YSc2Ge4 (Immm); PET-OMat-S (machine-learned potential); arithmetic mean of the Voigt and Reuss shear moduli 34.33 GPa; Young's modulus (Voigt–Reuss–Hill average) 89.33 GPa; Poisson's ratio (Hill) 0.301; longitudinal sound velocity v_l (polycrystalline) 4.691 km s⁻¹; transverse acoustic velocity v_T in polycrystalline form 2.503 km s⁻¹; Debye temperature from elastic constants 305.1 K